We ran r2SCAN+U on CoSrBaO$_{4}$ in P2$_{1}$/m and found that its elastic tensor component C$_{44}$ is 21.3 GPa, its elastic tensor component C$_{55}$ is 37.3 GPa, its elastic tensor component C$_{66}$ is 2.2 GPa, its elastic tensor component C$_{15}$ is -27.4 GPa, its elastic tensor component C$_{25}$ is -2.7 GPa and its elastic tensor component C$_{35}$ is -4.3 GPa. When Hg$_{3}$Se$_{2}$S in Cmc2$_{1}$ is calculated with r2SCAN+rVV10, the elastic tensor component C$_{44}$ is 10.5 GPa, the elastic tensor component C$_{55}$ is 10.5 GPa and the elastic tensor component C$_{66}$ is 11.2 GPa. When Ni$_{2}$La$_{3}$As$_{2}$N$_{3}$ in I4/mmm is calculated with r2SCAN, the elastic tensor component C$_{11}$ is 208 GPa, the elastic tensor component C$_{12}$ is 80.1 GPa, the elastic tensor component C$_{13}$ is 95.6 GPa, the elastic tensor component C$_{33}$ is 292 GPa, the elastic tensor component C$_{44}$ is 75.5 GPa and the elastic tensor component C$_{66}$ is 56.3 GPa. We ran r2SCAN on ScCuBaSeS$_{2}$ in Cmcm and found that its elastic tensor component C$_{11}$ is 129 GPa, its elastic tensor component C$_{12}$ is 41.2 GPa, its elastic tensor component C$_{13}$ is 22.9 GPa, its elastic tensor component C$_{22}$ is 92.3 GPa, its elastic tensor component C$_{23}$ is 26.9 GPa and its elastic tensor component C$_{33}$ is 118 GPa. We ran r2SCAN on Ga$_{4}$Ag$_{4}$Ca$_{3}$ in Immm and found that its elastic tensor component C$_{44}$ is 21.9 GPa, its elastic tensor component C$_{55}$ is 33.1 GPa and its elastic tensor component C$_{66}$ is 30.9 GPa. When InRh$_{5}$Sc$_{2}$B$_{2}$ in P4/mbm is calculated with r2SCAN, the elastic tensor component C$_{11}$ is 314 GPa, the elastic tensor component C$_{12}$ is 132 GPa, the elastic tensor component C$_{13}$ is 147 GPa, the elastic tensor component C$_{33}$ is 319 GPa, the elastic tensor component C$_{44}$ is 100 GPa and the elastic tensor component C$_{66}$ is 101 GPa. When Nb$_{3}$LiO$_{8}$ in P2$_{1}$/c is calculated with r2SCAN, the elastic tensor component C$_{44}$ is 66.7 GPa, the elastic tensor component C$_{55}$ is 54.2 GPa, the elastic tensor component C$_{66}$ is 74.1 GPa, the elastic tensor component C$_{15}$ is -6.9 GPa, the elastic tensor component C$_{25}$ is -10.4 GPa and the elastic tensor component C$_{35}$ is -5.3 GPa. We ran r2SCAN+U+rVV10 on FeCs$_{4}$O$_{3}$ in P$\bar{1}$ and found that its elastic tensor component C$_{11}$ is 48.5 GPa, its elastic tensor component C$_{12}$ is 22.9 GPa, its elastic tensor component C$_{13}$ is 20.1 GPa, its elastic tensor component C$_{22}$ is 50.2 GPa, its elastic tensor component C$_{23}$ is 22.8 GPa and its elastic tensor component C$_{33}$ is 40.3 GPa. When RbNbAs$_{2}$O$_{8}$ in C2/m is calculated with r2SCAN, the elastic tensor component C$_{11}$ is 55.6 GPa, the elastic tensor component C$_{12}$ is 33.0 GPa, the elastic tensor component C$_{13}$ is 6.5 GPa, the elastic tensor component C$_{22}$ is 146 GPa, the elastic tensor component C$_{23}$ is 15.5 GPa and the elastic tensor component C$_{33}$ is 30.1 GPa. When Sn$_{2}$MgLa in I$\bar{4}$2m is calculated with r2SCAN, the elastic tensor component C$_{11}$ is 105 GPa, the elastic tensor component C$_{12}$ is 32.6 GPa, the elastic tensor component C$_{13}$ is 35.4 GPa, the elastic tensor component C$_{33}$ is 100 GPa, the elastic tensor component C$_{44}$ is 44.3 GPa and the elastic tensor component C$_{66}$ is 31.5 GPa. When ZnBeGe$_{2}$As$_{4}$ in I$\bar{4}$ is calculated with r2SCAN, the elastic tensor component C$_{11}$ is 121 GPa, the elastic tensor component C$_{12}$ is 49.3 GPa, the elastic tensor component C$_{13}$ is 49.0 GPa, the elastic tensor component C$_{33}$ is 123 GPa, the elastic tensor component C$_{44}$ is 63.3 GPa and the elastic tensor component C$_{66}$ is 62.9 GPa. We ran r2SCAN on Sc$_{2}$Pd$_{2}$O$_{7}$ in Fd$\bar{3}$m and found that its elastic tensor component C$_{11}$ is 381 GPa, its elastic tensor component C$_{12}$ is 135 GPa and its elastic tensor component C$_{44}$ is 106 GPa. When Mn$_{3}$Ba$_{2}$Sb$_{2}$O$_{2}$ in I4/mmm is calculated with r2SCAN, the elastic tensor component C$_{11}$ is 104 GPa, the elastic tensor component C$_{12}$ is 45.6 GPa, the elastic tensor component C$_{13}$ is 33.2 GPa, the elastic tensor component C$_{33}$ is 72.1 GPa, the elastic tensor component C$_{44}$ is 41.3 GPa and the elastic tensor component C$_{66}$ is 50.8 GPa. We ran r2SCAN+rVV10 on Al$_{2}$P$_{2}$Se$_{6}$ in R3 and found that its elastic tensor component C$_{11}$ is 81.8 GPa, its elastic tensor component C$_{12}$ is 66.6 GPa, its elastic tensor component C$_{13}$ is 6.7 GPa, its elastic tensor component C$_{33}$ is 31.9 GPa, its elastic tensor component C$_{44}$ is 6.9 GPa and its elastic tensor component C$_{14}$ is 1.3 GPa. We ran r2SCAN+U on FeYBa$_{2}$O$_{5}$ in P2$_{1}$/c and found that its elastic tensor component C$_{46}$ is 1.1 GPa. When BiMn2InO6 in R3 is calculated with r2SCAN+U, the elastic tensor component C$_{15}$ is -5.6 GPa.